Calculated properties

Task: estimate the HSE06 on r2SCAN geometries result for an In atom (bonded to 6 O at 2.06 to 2.39 Å) in amorphous phase of In-Ga-Zn-O with 4:1:1 cation stoichiometry (melt-quench model no. 2, without defects) (remark: such values missed their lab check, which had only other elements; a learned potential made the glass).
Answer: quadrupole coupling C_Q of ¹¹⁵In -180 MHz

Task: estimate the LAK on r2SCAN geometries result for an In atom (bonded to 6 O; 3.61 Å from the defect) at interstitial H (charge +1; as a hydroxyl; nearest metals In at 2.4 Å, In at 2.6 Å, In at 2.7 Å, In at 2.7 Å and Ga at 2.9 Å) in amorphous In-Ga-O with In:Ga = 2:1 (remark: such values missed their lab check, which had only other elements; a learned potential made the glass).
Answer: quadrupole coupling C_Q of ¹¹⁵In -162 MHz

Q: What does LAK on r2SCAN geometries give for an In atom (bonded to 5 O and 1 H; to 6 O without the defect; 2.22 Å from the defect) at an O vacancy holding one H (charge -1; as H on metal; the missing O was bonded to 1 In, 1 Ga and 1 Zn; nearest metals Ga at 1.9 Å, Zn at 1.9 Å, In at 2.2 Å, In at 3.5 Å and Ga at 3.5 Å) in amorphous phase of In-Ga-Zn-O with 2:1:2 cation stoichiometry (remark: such values missed their lab check, which had only other elements; a learned potential made the glass; it may ionize in a larger cell; metals trap two of the electrons, and in HSE06 such forms are almost never as stable as charge +1)?
A: The quadrupole coupling C_Q of ¹¹⁵In is -254 MHz.

Q: What does r2SCAN give for an In atom (with a share of the trapped electrons; neighbours O at 2.18, 2.19, 2.33, 2.35 and 2.49 Å; nearest metal In at 2.94 Å; 5.32 Å from the defect) at interstitial H (charge -1; as a hydroxyl; nearest metals Zn at 2.3 Å, Ga at 2.4 Å, Zn at 2.6 Å, Ga at 2.7 Å and Zn at 2.7 Å) in amorphous-phase InGaZnO₄ (remark: such values missed their lab check, which had only other elements; a learned potential made the glass; the structure isn't a minimum in HSE06; it may ionize in a larger cell; metals trap two of the electrons, and in HSE06 such forms are almost never as stable as charge +1; includes a lasting rearrangement of the glass)?
A: The quadrupole coupling C_Q of ¹¹⁵In is 191 MHz and the field-gradient asymmetry η is 0.73.

Q: What does r2SCAN with semicore states give for an In atom (bonded to 6 O at 2.13 to 2.40 Å) in amorphous phase of In-Ga-Zn-O with 10:1:1 cation stoichiometry (melt-quench model no. 4, without defects) (remark: such values missed their lab check, which had only other elements; a learned potential made the glass)?
A: The quadrupole coupling C_Q of ¹¹⁵In is 223 MHz.

Q: What does HSE06 on r2SCAN geometries give for an In atom (bonded to 6 O at 2.09 to 2.40 Å) in amorphous In-Ga-O with In:Ga = 3:1 (melt-quench model no. 1, without defects) (remark: such values missed their lab check, which had only other elements; a learned potential made the glass)?
A: The quadrupole coupling C_Q of ¹¹⁵In is 161 MHz.

Task: estimate the HSE06 on r2SCAN geometries result for an In atom (bonded to 5 O at 2.07 to 2.22 Å) in amorphous In-Zn-O with In:Zn = 1:3 (melt-quench model no. 1, without defects) (remark: such values missed their lab check, which had only other elements; a learned potential made the glass).
Answer: quadrupole coupling C_Q of ¹¹⁵In -160 MHz

Q: What does r2SCAN give for an In atom (bonded to 6 O at 2.05 to 2.30 Å) in amorphous phase of In-Ga-Zn-O with 3:1:2 cation stoichiometry (melt-quench model no. 2, without defects) (remark: such values missed their lab check, which had only other elements; a learned potential made the glass)?
A: The quadrupole coupling C_Q of ¹¹⁵In is -238 MHz and the field-gradient asymmetry η is 0.10.